hexagonal rhenium (Re) (space group #194), free-standing (10-10) nanofilm (thickness 0.72 nm), 6 atomic layers, both faces Re-terminated and cut 0.80 Å above the next layer, 300 K, current along [1-210] by r²SCAN (remark: not checked against measurements) -> conductance per unit width in the ballistic limit 12.3 G₀/nm, Sharvin conductance per unit area 1.33 ×10¹⁵ S/m², (G_bal/A)/(G_bal/A)_bulk 1.20, conductivity ratio σ/σ_bulk assuming equal, constant relaxation times 1.06